When a neutral native O interstitial (O_i) in Sc2BiO (P4/nmm) (32-atom host supercell, chemical potentials taken from the elemental phases) is calculated with DFT (PBEsol), the formation energy is -3.54 eV.